r2SCAN+rVV10 run on one Mo atom on free-standing pristine monolayer 1T-PtSe2, where it lands (remark: the spin state depends on the k-mesh) finished: μ_Mo (Hirshfeld) = 4.09 μB, M_tot = 6 μB